Computed values

- Y2IrO6 (space group P21/c): DFT-HSE06 calculated band-gap energy 1.80 eV
- monoclinic BaSrSiS4 (space group No. 11): DFT-HSE06 calculated band-gap energy 3.93 eV
- K4BaI6 (space group Cmcm): DFT-HSE06 calculated band-gap energy 4.61 eV
- orthorhombic calcium titanium oxide (CaTi3O7) (space group No. 62): DFT-HSE06 calculated band-gap energy 4.84 eV